Computed values

formula, symmetry, system, functional, average DOS within approximately ±0.2 eV of the Fermi level [states/eV per atom]
monoclinic AgAuS2, C2/m, "(0 1 0) surface plane, film thickness 3.6 Å", GGA-PBEsol, 0.702